We ran r2SCAN on YAg$_3$Zn$_8$ (P3m1, #156) and found that its energy of formation is -0.14 eV/atom. We ran r2SCAN on Y2ScGa6 (P6/mmm) and found that its volume is 20.1 Å³/atom. We ran r2SCAN on La5Cu2Au (I4/mcm) and found that its energy of formation is -0.27 eV/atom. We ran r2SCAN on CaAg$_4$Au (F-43m, #216) and found that its plasma frequency is 5.62 eV, its rms Fermi velocity is 8.09 ×10⁵ m/s and its resistivity times mean free path is 14.0 ×10⁻¹⁶ Ω m². When La$_2$YIr$_9$ (R-3m, #166) is calculated with r2SCAN, the electrons per atom (filled shells, La 5d) is 2.3, the band centre from the Fermi level (filled shells, La 5d) is -2.88 eV, the electrons per atom (filled shells, La 4f) is 0.2, the band centre from the Fermi level (filled shells, La 4f) is -1.85 eV, the electrons per atom (filled shells, Y 4d) is 2.0 and the band centre from the Fermi level (filled shells, Y 4d) is -2.97 eV. When Zr$_2$RuGa$_8$ (P4/mmm, #123) is calculated with r2SCAN, the electrons per atom (filled shells, Ga 4p) is 2.0 and the band centre from the Fermi level (filled shells, Ga 4p) is -4.07 eV. When Ba$_2$BiIrO$_6$ (P-1, #2) is calculated with r²SCAN shifted to the HSE06 gap, the refractive index at 589 nm (at 44° from b) is 2.15, the refractive index at 589 nm (at 24° from c) is 2.10 and the refractive index at 589 nm (at 56° from a) is 2.84. When Am(HF)(BF$_4$)$_2$F (P2$_1$/m, #11) is calculated with r²SCAN shifted to the HSE06 gap, the refractive index at 589 nm (at 33° from c) is 1.41, the refractive index at 589 nm (along b) is 1.43 and the refractive index at 589 nm (at 56° from a) is 1.43. When TiV$_3$Al$_2$ (P4/nmm, #129) is calculated with r2SCAN, the mean Bader basin volume (Ti) is 12.1 Å³, the mean Bader basin volume (V) is 14.8 Å³ and the mean Bader basin volume (Al) is 16.9 Å³. When Ba2Mg16Ag (R3m) is calculated with r2SCAN, the mean Bader basin volume (Ba) is 32.0 Å³, the mean Bader basin volume (Mg) is 24.4 Å³ and the mean Bader basin volume (Ag) is 40.0 Å³. We ran r²SCAN+rVV10 shifted to the HSE06 gap on CsVAt3 (P63/mmc) and found that its refractive index at 589 nm (across c) is 2.12 and its refractive index at 589 nm (along c) is 2.15. We ran r2SCAN on SrY$_2$In$_2$ (P4/mbm, #127) and found that its calculated band gap is 0.00 eV.